Formula  Space group  Case  Theory  Remark  Result
S-substituted wurtzite ZnO(10-10) (8.9 O per nm² replaced, starting from the bare surface)  -  reaction O(surface) + H2S(g) → S(surface) + H2O(g), 1.34 nm² cell  RPBE//r²SCAN+rVV10  not checked against measurements; a rebuilt layer, which a real surface needn't reach  average ΔE of reaction over the coverage range from zero to the present coverage -0.90 eV; ΔEr averaged over the coverage interval starting at 6.0 nm⁻² and ending at this coverage -1.01 eV
monoclinic zirconium oxide  P2₁/c  Si_Zr center, charge -1, spin 1/2, about C1 symmetry, nucleus: Si with 3 O at 1.66 to 1.69 Å, part of the defect and with the most spin  HSE  -  spin density integrated over the atom's Voronoi cell 0.612 electrons; integrated s spin density inside the atomic PAW sphere 0.175 electrons; integrated p spin density inside the atomic PAW sphere 0.175 electrons; d contribution to the site's PAW-sphere spin magnetisation 0.007 electrons